Crystal, Space group, Case, Theory, Remark, Result
atomic I adsorbed on Co/Si-terminated CoSi(100) precovered with 1.3 iPr-amd per nm², -, "1.56 nm² cell, iPr-amd: N,N'-diisopropylacetamidinate", optB88-vdW//rev-vdW-DF2, the same calculation in rev-vdW-DF2 missed its lab check on clean surfaces; the clean surface's cell may differ in width, change in adsorption energy relative to the clean surface (positive = weaker binding) -0.08 eV
diamond cubic elemental silicon, Fd-3m, "Ge–Au defect pair (GeSi–AuSi), charge 0, spin 3/2, about C3v symmetry, nucleus: Si with 4 Si at 2.36 Å, 5.94 Å from the atom with the most spin, mean of 6 alike", DD-PBE0 on HSE06 geometries, the ground state is unsure, Voronoi spin population of the atom 0.034 electrons
amorphous gallium zinc oxide with an atomic Ga:Zn ratio of 2:1, -, "O atom (bonded to 2 Ga and 1 Zn; 2.64 Å from the defect) at an O vacancy holding one H (charge +1; as H on metal; the missing O was bonded to 3 Ga; nearest metals Ga at 1.6 Å, Ga at 2.7 Å, Ga at 3.2 Å, Ga at 3.4 Å and Zn at 3.4 Å)", HSE06 on r2SCAN geometries, such values missed their lab check; a learned potential made the glass, oxygen-17 quadrupolar coupling C_Q 4.55 MHz
dipalladium silicide, P-62m, "Cu diffusion by exchange with a vacancy, Pd-site substitutional–vacancy pair, vacancy also on the Pd site", optB86b-vdW on r2SCAN geometries, not checked against measurements, solute–vacancy binding energy (positive = attractive) 0.10 eV
reaction Al(N(CH3)2)3* → Al(N(CH3)2)2* + N(CH3)2* on Al-terminated RuAl(100) precovered with 1.9 tmm per nm², -, "1.61 nm² cell, tmm: trimethylenemethane", RPBE//rev-vdW-DF2, -, "transition-state level on the energy profile, with the gas-phase reactant as zero 0.87 eV; change in transition-state energy from the clean surface, with both energies relative to the gas 1.38 eV"
bare amorphous InGaZnO4, -, "N atom (in C2H6N; bonded to 2 C, and to Ga and In of the surface) of the adsorbed product of the step Hf(NMe2)3* → Hf(NMe2)2* + NMe2* (earlier: Hf(NMe2)4 dissociates at its bond to NMe2), coverage 0.86 per nm²", HSE06 ΔSCF on r2SCAN+rVV10 geometries, "its lab check passed, but had no case like this; one small patch, and a learned potential made the glass; the product may have lower forms", "N 1s binding energy (referenced to the vacuum level of the adsorbate-free surface, calibrated to one measured line) 405.09 eV"
decomposition of adsorbed cyclo[C(CO)CCHCHCH] to adsorbed cyclo[CCCHCHCH] and adsorbed CO on Pt(111), -, -, r2SCAN+rVV10//rev-vdW-DF2, the same calculation in rev-vdW-DF2 missed its lab check, "intrinsic activation energy of the surface step, from the adsorbed reactant 0.99 eV"
cubic Y2O3, Ia-3, "Fe on Y's site, charge -2, spin 3/2, on the Y site with 6 O at a mean 2.28 Å, about C1 symmetry, nucleus: O with 3 Y at 2.17 to 2.23 Å, 2.84 Å from the atom with the most spin", r2SCAN on HSE06 geometries, -, ¹⁷O quadrupolar coupling constant CQ -0.81 MHz; Voronoi spin population of the atom 0.016 electrons
A-type lanthanum sesquioxide, -, "Y–N defect pair (YLa–NO), charge -1, on the O site with 6 La at 2.73 Å, atom: N with 1 Y at 2.60 Å, 5 La at 2.64 to 2.79 Å and 6 O at 3.10 to 3.23 Å, part of the defect", HSE06 ΔSCF on r2SCAN geometries, such values missed their lab check, N 1s XPS chemical shift vs. N on the O site (q = -1) -0.07 eV
tantalum(IV) carbide, Fm-3m, "Ta-site Hf (HfTa), chemical potentials bounded by the elemental phases or spontaneous vacancy formation, competing compounds not considered", PBEsol on r2SCAN geometries, not checked against measurements, heat of solution of bulk hafnium at the Ta-rich limit -1.80 eV; heat of solution of bulk hafnium at the C-rich limit -2.23 eV
"P42/nmc tetragonal ZrO2, Er on 6.25% of cation sites, compensating O vacancies on 1.56% of O sites", -, "in-plane cell vectors of the polar phase's (111) plane scaled by +2% biaxial strain, own orientation of lowest energy, one special quasi-random Zr30Er2O63 cell", r2SCAN+rVV10, "this method missed its lab check; the tetragonal cell is distorted, and is tetragonal only on average", relative energy (polar Pca2_1 film = 0) -9.0 meV per formula unit
zinc-blende AlAs, F-43m, "Ge on Al's site, net spin 0 μB at charge +1 and 1 μB at charge 0", HISS, such values missed their lab check, "E(q = +1, Req of q = 0) − E(q = +1, Req of q = +1) 0.25 eV; Huang–Rhys S of the final charge state +1 after a vertical transition at the geometry of charge state 0 9.4; effective vibrational quantum ħΩ at charge +1 along the generalized coordinate Q between charge states +1 and 0 25 meV; E(q = 0, Req of q = +1) − E(q = 0, Req of q = 0) 0.22 eV; Huang–Rhys S of the final charge state 0 after a vertical transition at the geometry of charge state +1 9.0; effective vibrational quantum ħΩ at charge 0 along the generalized coordinate Q between charge states +1 and 0 22 meV"
"Ge:Zn (Fd-3m, 3.12 at.% substitutional, N_Zn = 1.4×10²¹ cm⁻³)", -, "neutral dopants in a periodic supercell, undoped r2SCAN lattice parameters", r²SCAN, not checked against measurements, theoretical lattice-strain component of ΔEg upon doping 0.003 eV
gas-phase ion-pair formation e⁻ + AsCl2(hmds) → AsCl(hmds)⁺ + Cl⁻ + e⁻, -, hmds: bis(trimethylsilyl)amido, r2SCAN-D4//ωB97X-D3(BJ), not checked against measurements, thermodynamic energy threshold E_thr at 0 K 6.34 eV
alpha-quartz SiO2, P3221, "C on O's site next to interstitial Li, net spin 0 μB at charge +3 and 1 μB at charge +2", r²SCAN, the same atoms are lower as another defect; one charge is never the lowest (negative U); the pair isn't bound at some charges; an unsure charge correction; such energies were too low in their lab check, vertical emission energy for radiative capture of an electron by the defect in charge state +3 4.58 eV; vertical hole photoionization energy of the defect in charge state +3 2.02 eV
otherwise clean Ge(001)-(2×1) surface, -, "reaction NH2* → NH* + H* (decomposition of an adsorbed fragment; the group's H moves to a surface Ge atom that is two bonds from its site, and its N atom bonds to a surface Ge atom that is bonded to its site) at neighbouring atoms of two dimers in one row (Ge-NH2 and Ge-H), A = 2.56 nm² per surface cell", rev-vdW-DF2//r2SCAN+rVV10, not checked against measurements, reaction energy into the product at the optimal site identified 0.32 eV
gaseous RhH(SH)Cl3, -, -, ωB97M-V//ωB97X-D3(BJ), "the singlet is spin-contaminated, so the true gap may be twice this; a species has a lower, rearranged form", E(singlet) − E(triplet) 4.5 kJ mol⁻¹
CaAg2, Imma, "(101)-oriented single crystal, current in the (101) plane at 90° to [11-1], completely diffuse boundary scattering at the surfaces", r2SCAN + a Boltzmann size-effect model, not checked against measurements; its bulk resistivity comes from a calculation that missed its lab check, thin-film resistivity at 295 K and 5 nm thickness 23.9 micro-ohm cm; thin-film resistivity at 295 K and 10 nm thickness 16.9 micro-ohm cm; thin-film resistivity at 295 K and 20 nm thickness 13.0 micro-ohm cm
rhenium, P63/mmc, "F bound to a monovacancy, equilibrated vacancies, P_HF = P_H2 = 1 bar, provided no compound phase forms", r²SCAN, not checked against measurements, log10 of the equilibrium concentration of dissolved F in atoms per host atom at 100 °C -61.4; log10 of the equilibrium concentration of dissolved F in atoms per host atom at 400 °C -36.0; log10 of the equilibrium concentration of dissolved F in atoms per host atom at 800 °C -24.1
gaseous NiH(iPr-amd), -, "name: (N,N'-diisopropylacetamidinato)hydridonickel", binary-encounter-Bethe (BEB) theory on G0W0 levels//ωB97X-D3(BJ), not checked against measurements, total electron-impact ionization cross section at 8 eV 0.0261 Å²; total electron-impact ionization cross section at 10 eV 0.468 Å²; total electron-impact ionization cross section at 12 eV 1.32 Å²; total electron-impact ionization cross section at 15 eV 3.92 Å²; total electron-impact ionization cross section at 20 eV 9.92 Å²; total electron-impact ionization cross section at 30 eV 19.1 Å²
sinoite (disilicon dinitride oxide), -, "N-on-O antisite (NO), charge 0, Cs symmetry, atom: the defect's N, with 2 Si as neighbours", RPBE at r2SCAN's lattice, -, highest local vibrational mode (LVM) frequency with only this atom allowed to move 996 1/cm
amorphous Si3N4 surface terminated with 4.3 NH2 and 4.3 NH groups per nm², -, "band of the rock of NH2 bonded to Si (the higher in wavenumber of 2 such; one mode per cell) at the reacting site after the step N-H* + Hf(NMe2)4 → N-Hf(NMe2)3* + HNMe2, in-plane cell area of 1.2 nm²", r2SCAN+rVV10, "such values missed their lab check in r2SCAN+rVV10; one small patch, and a learned potential made the glass; the product may have lower forms", "ν̃_harm 911 1/cm; harmonic freq. (deuterated, H → D) 715 1/cm"
amorphous Ga-Zn oxide (Ga:Zn = 1:5), -, "Zn atom (bonded to 4 O; 3.63 Å from the defect) at an O vacancy holding one H (charge +1; as H on metal; the missing O was bonded to 1 Ga and 3 Zn; nearest metals Ga at 1.7 Å, Zn at 2.0 Å, Zn at 2.3 Å, Zn at 2.4 Å and Zn at 3.4 Å)", r²SCAN, "not checked against measurements; a learned potential made the glass; without the cell's charged background, about 0.2 eV higher per unit of positive charge; with the core hole its sign may differ", "initial-state ΔBE(Zn 1s) vs. the Zn mean in the defect-free film -0.18 eV; Zn 1s binding energy shift in the initial-state approximation, relative to the same atom without the defect 0.03 eV"
"β-Ga2O3, clean (010) surface", -, "ordered monolayer of the sulfonic acid C18H38O3S (R-SO3H → RSO3* + H*, R = octadecyl, H* on a surface anion), packing density 2.91 molecules/nm², 2 per supercell", optB88-vdW on rev-vdW-DF2 geometries, this kind of calculation missed its lab check; such changes were mostly too negative, Φ_coated − Φ_uncoated (step in E_vac at zero band bending) -0.46 eV
"In-Ga-Zn oxide (amorphous, 1:4:1 metal atomic ratio)", -, "Ga atom (bonded to 5 O; 3.66 Å from the defect) at interstitial H (charge +1; as a hydroxyl; nearest metals Ga at 2.4 Å, Ga at 2.4 Å, Ga at 2.7 Å, In at 3.1 Å and Ga at 3.1 Å)", r²SCAN, such values missed their lab check; a learned potential made the glass, ⁷¹Ga quadrupolar coupling constant C_Q 19.1 MHz; asymmetry parameter of the nuclear quadrupole interaction 0.60
decomposition of surface-bound MoOCl3 to surface-bound MoOCl2 and Cl on Mo(110) with 10.7 coadsorbed H atoms per nm², -, in-plane cell area 1.12 nm², harmonic transition-state theory on optB88-vdW//rev-vdW-DF2, "the same calculation in rev-vdW-DF2 missed its lab check on clean surfaces' barriers; it may split as it lands; the barrier may be too low, as DFT didn't follow the whole path; may be too fast, as any rise to the separated fragments isn't counted", log10 of the forward rate constant in s⁻¹ at 200 °C 10.4; log10 of the forward rate constant in s⁻¹ at 300 °C 10.8; log10 of the forward rate constant in s⁻¹ at 400 °C 11.1
alpha-aluminum(III) oxide, -, "Si–Cl defect pair (SiAl–ClO), charge -1, spin 1/2, about C1 symmetry, nucleus: Al with 6 O at 1.87 to 2.21 Å, 2.48 Å from the atom with the most spin", HSE06, -, ²⁷Al quadrupolar coupling constant 0.78 MHz; nuclear quadrupole coupling asymmetry η 0.74; Voronoi spin population of the atom 0.049 electrons; Ns↑ − Ns↓ in the atom's PAW sphere 0.010 electrons; p contribution to the site's PAW-sphere spin magnetisation 0.011 electrons; d-projected spin magnetization within the atom's PAW sphere 0.005 electrons
(10-10) surface of AlN with one NH2 bonded to each outermost aluminum atom and one H to each outermost nitrogen atom, -, "etch step *Al + *NH + HF(g) + HF(g) → *Al-F + *NH-H + HF(g) (HF splitting its H-F bond over Al and NH, with a second HF as the proton's relay), simulation cell of 0.93 nm²", rev-vdW-DF2//r2SCAN+rVV10, not checked against measurements; other bonds change too, ΣE(isolated products) − ΣE(isolated reactants) -0.64 eV; energy change on forming the adsorbed products from the separated reactants -1.54 eV; energy required to desorb the volatile reaction product 0.90 eV
an O vacancy with added H near the interface of amorphous HfO2 on amorphous SiO2 (model 2), -, 1.0 Å into the amorphous HfO2 from interface 1, HSE06, one site in one model; a lower structure may be missing; the passivant doesn't stay bonded at the defect; a nearby site is lower; a lower state of another sort isn't counted; its depth differs with its charge; not checked against measurements, "reaction energy for defect passivation using H2 molecules as source or sink of atoms, Fermi level at the middle of the amorphous HfO2 band gap (exothermic negative) -0.57 eV"
ditantalum carbide, P-3m1, Re interstitial migration, r²SCAN, not checked against measurements, migration barrier within the (001) plane 2.71 eV; upper bound on the migration barrier for three-dimensional diffusion 3.75 eV; highest saddle-point energy along the Re diffusion path relative to bulk Re 10.20 eV
a single F adatom on monolayer MoSe2, -, -, rev-vdW-DF2, not checked against measurements, "adatom adsorption energy E_ads (gas-phase atom as zero, negative if bound) -1.943 eV"
wurtzite GaN, P63mc, "O on N's site next to a vacancy of N, net spin 0 μB at charge +2 and 1 μB at charge +1, in a metastable form at charge +2", HISS, the pair isn't bound at some charges, ΔQ (+2/+1) 2.80 amu^½ Å; largest atomic displacement between the +2 and +1 charge states 0.19 Å